monoclinic ZrO2(001) after fluorination, with 7.5 F atoms/nm² in bridge sites, surface Zr atom (bonded to 5 O and 2 F; 1.4 Å below the surface's top heavy atom; one of 4 alike) / PBEsol ΔSCF on r2SCAN+rVV10 geometries (remark: its lab check passed, but had no case like this; less sure for a transition metal in a compound) / Zr 3d5/2 CLS relative to the substrate component 0.33 eV
Nb on W's site beside an adatom of H in free-standing monolayer 2H-WSe2 / hybrid DFT (HSE06) (remark: the same atoms are lower as another defect; such sites, shapes and spins missed their lab check) / total spin magnetization for charge state 0 0.0 μ_B / d(Nb–H) to the nearest neighbour at q = 0 1.88 Å / Bader charge of the Nb atom in charge state 0 1.44 e / d(H–Se) to the nearest neighbour at q = 0 1.67 Å / Bader charge of the H atom in charge state 0 -0.07 e / total spin magnetization for charge state -1 1 μ_B
the reaction W(CH3)2* → W(CH3)* + CH3* on W(110) / rev-vdW-DF2 (remark: this method missed its lab check) / activation barrier relative to the adsorbed reactant 0.70 eV
pseudomorphic Pt on monolayer MoS2, 3 monolayers / r2SCAN+rVV10 / work function Φ 5.22 eV / minimum first-layer–substrate S distance 2.32 Å / Bader charge per atom in the first layer -0.02 e / size of the outermost atomic layer's Hirshfeld spin moment, per atom 0.00 μ_B / d-band center (εd) of the topmost layer relative to EF -2.07 eV
4H-carborundum (#186), cobalt substituting for silicon, on the hexagonal site of Si, net spin 1 μB at charge 0 and 2 μB at charge -1, in a metastable form at charge -1 / hybrid DFT (HSE06) (remark: such values missed their lab check) / relaxation energy in charge state 0, from the equilibrium geometry of charge state -1 0.32 eV / S (q = 0, from the q = -1 geometry) 4.8 / effective vibrational energy ħΩ of the charge 0 state along the 0/-1 configuration coordinate 56 meV / relaxation energy in charge state -1, from the equilibrium geometry of charge state 0 0.36 eV / S (q = -1, from the q = 0 geometry) 5.1 / effective vibrational energy ħΩ of the charge -1 state along the 0/-1 configuration coordinate 61 meV
α-AlF3(11-20) slab, reaction Al* + 3 F* + 2 HCl(g) → Al vacancy + AlFCl2(g) + 2 HF(g) at a top Al atom (originally bonded to 5 F), 1.39 nm² cell / RPBE//r2SCAN+rVV10 (remark: r2SCAN+rVV10 missed its lab check on which materials etch) / overall reaction energy per removed atom 2.64 eV
tetragonal (P42/nmc) ZrO2 with La on 6.25% of the cation sites and Ta on 6.25% of the cation sites, stress-free, one quasi-random Zr28La2Ta2O64 cell / DFT (PBEsol) (remark: the same calculation in r2SCAN+rVV10 missed its lab check) / total energy difference with respect to the polar Pca2_1 polymorph 8.0 meV per formula unit
amorphous InGaZnO4 with a low mass density of 4.75 g cm⁻³, In atom (bonded to 5 O at 2.09 to 2.22 Å) (the higher in coupling of 2 such), defect-free, quenched sample 2 / HSE06 on r2SCAN geometries (remark: such values missed their lab check, which had only other elements; a learned potential made the glass) / ¹¹⁵In C_Q 185 MHz